First-principles data

SrNiRuO6 (space group #149) was studied in r²SCAN+U, where its density equals 4.90 g/cc and its E_hull (compound itself excluded from the hull) equals 72 meV per atom.
Within r2SCAN, Cs3LuCl6 (space group #225) is found to have a density of 3.32 g/cc, an E_hull (compound itself excluded from the hull) of 61 meV per atom and an E_coh of 3.83 eV atom⁻¹.
Within r2SCAN, Lu2CdTiO6 (space group Pm) is found to have a density of 7.62 g/cc, an E_hull (compound itself excluded from the hull) of 51 meV per atom and an E_coh of 6.27 eV atom⁻¹.
Os2SiO4(PO4)2 (space group #15) was studied in r2SCAN, where its density equals 4.73 g/cc, its E_hull (compound itself excluded from the hull) equals 66 meV per atom and its E_coh equals 5.50 eV atom⁻¹.
Within r2SCAN, MnAs (space group #216) is found to have a density of 4.61 g/cc, an E_coh of 3.21 eV atom⁻¹ and a DOS at the Fermi level of 0.35 per eV per atom. In the lab, MnAs (P63/mmc) shows a density of 6.18 g/cm³.
Within r2SCAN, ScIrGe (space group #62) is found to have a density of 10.30 g/cc, an E_hull (compound itself excluded from the hull) of -68 meV per atom, an E_coh of 6.05 eV atom⁻¹ and a DOS at the Fermi level of 0.24 per eV per atom.
Within PBEsol, Co8VS8 (space group Fm-3m) is found to have a density of 5.50 g/cc and a DOS at the Fermi level of 0.61 per eV per atom.
Ba2O(O2) (space group #187) was studied in r2SCAN, where its density equals 5.47 g/cc, its E_hull (compound itself excluded from the hull) equals 153 meV per atom and its E_coh equals 4.72 eV atom⁻¹.
Within r2SCAN, LaAuSn (space group #189) is found to have a density of 9.70 g/cc, an E_hull (compound itself excluded from the hull) of 121 meV per atom, an E_coh of 4.37 eV atom⁻¹ and a DOS at the Fermi level of 0.51 per eV per atom.
Sr2PtHfO6 (space group #87) was studied in r2SCAN, where its density equals 8.27 g/cc, its E_hull (compound itself excluded from the hull) equals -14 meV per atom and its E_coh equals 5.97 eV atom⁻¹.
Within r²SCAN+rVV10, CsCuZrSe3 (space group #63) is found to have a density of 5.51 g/cc, an E_hull (compound itself excluded from the hull) of -89 meV per atom and an E_coh of 4.52 eV atom⁻¹.
Within r2SCAN, LuMn2Ge2 (space group #139) is found to have a density of 8.28 g/cc, an E_hull (compound itself excluded from the hull) of -20 meV per atom, an E_coh of 4.21 eV atom⁻¹ and a DOS at the Fermi level of 0.62 per eV per atom.